Calculated properties

| Formula | System | Method | Remark | E_seg at the most favorable segregation site, relative to a substitutional site in bulk Mo (negative if bound) [eV] |
|---|---|---|---|---|
| Cl at the Σ17 (530)[001] symmetric tilt boundary in bcc Mo | solute coverage of one atom per 0.87 nm² | DFT (PBEsol) | the same calculation in r2SCAN missed its lab check | -1.70 |